Computed values

When La6P5 [No. 12] is calculated with r2SCAN+rVV10, the C46 is 15.7 GPa.
We ran DFT (r2SCAN) on CaPdPt2O6 [Cmmm] and found that its C11 is 358 GPa, its C12 is 166 GPa, its C13 is 108 GPa, its C22 is 324 GPa, its C23 is 135 GPa and its C33 is 323 GPa.
We ran DFT (r2SCAN) on beta-Y2Si2O7 and found that its C44 is 79.8 GPa, its C55 is 85.7 GPa, its C66 is 53.9 GPa, its C15 is -21.1 GPa, its C25 is 41.2 GPa and its C35 is 14.1 GPa.
We ran DFT (r2SCAN) on Sc2Pt4GaAl [Amm2] and found that its C11 is 310 GPa, its C12 is 142 GPa, its C13 is 117 GPa, its C22 is 177 GPa, its C23 is 136 GPa and its C33 is 196 GPa.
We ran r2SCAN+rVV10 on Bi3SbSe6 [No. 11] and found that its C11 is 51.2 GPa, its C12 is 20.9 GPa, its C13 is 22.2 GPa, its C22 is 76.4 GPa, its C23 is 17.3 GPa and its C33 is 38.7 GPa.
When Y12Co5Al [No. 71] is calculated with DFT (r2SCAN), the C11 is 95.9 GPa, the C12 is 30.4 GPa, the C13 is 32.0 GPa, the C22 is 95.0 GPa, the C23 is 43.5 GPa and the C33 is 97.8 GPa.
We ran r2SCAN+rVV10 on Ag2AuSnSe4 [No. 121] and found that its C11 is 58.6 GPa, its C12 is 49.9 GPa, its C13 is 53.2 GPa, its C33 is 66.7 GPa, its C44 is 14.9 GPa and its C66 is 17.3 GPa.
We ran DFT (r2SCAN) on SrCa3Ti4O12 [No. 6] and found that its C46 is 0.7 GPa.
We ran DFT (r2SCAN) on SrNbRuAs2 [No. 119] and found that its C11 is 141 GPa, its C12 is 89.3 GPa, its C13 is 60.0 GPa, its C33 is 104 GPa, its C44 is 11.9 GPa and its C66 is 27.0 GPa.
When GdAu2Si2 [No. 139] is calculated with DFT (r2SCAN), the C11 is 193 GPa, the C12 is 63.5 GPa, the C13 is 105 GPa, the C33 is 206 GPa, the C44 is 68.7 GPa and the C66 is 32.1 GPa.
When InVF3 [No. 12] is calculated with r2SCAN+U+rVV10, the C11 is 31.4 GPa, the C12 is 11.2 GPa, the C13 is 7.8 GPa, the C22 is 134 GPa, the C23 is 19.2 GPa and the C33 is 25.6 GPa.
We ran DFT (r2SCAN) on Ni4Zn [I4/m] and found that its C16 is -33.5 GPa.
When ZrPdZn [No. 194] is calculated with DFT (r2SCAN), the C11 is 225 GPa, the C12 is 122 GPa, the C13 is 93.3 GPa, the C33 is 171 GPa and the C44 is 41.6 GPa.
We ran DFT (r2SCAN) on Sr3Rh7Cu2 [No. 166] and found that its C11 is 193 GPa, its C12 is 105 GPa, its C13 is 87.1 GPa, its C33 is 190 GPa, its C44 is 48.6 GPa and its C14 is 6.9 GPa.
We ran DFT (r2SCAN) on Y3MgAgAu2In2 [Amm2] and found that its C44 is 41.1 GPa, its C55 is 53.7 GPa and its C66 is 57.0 GPa.
When NiCo2F6 [No. 136] is calculated with r2SCAN+U, the C11 is 132 GPa, the C12 is 114 GPa, the C13 is 94.4 GPa, the C33 is 212 GPa, the C44 is 40.7 GPa and the C66 is 95.4 GPa.